| Crystal | Space group | Case | Theory | IP [eV] |
|---|---|---|---|---|
| ZrO2(010) surface | C2/m | thickness t = 11.8 Å | r2SCAN meta-GGA | 6.73 |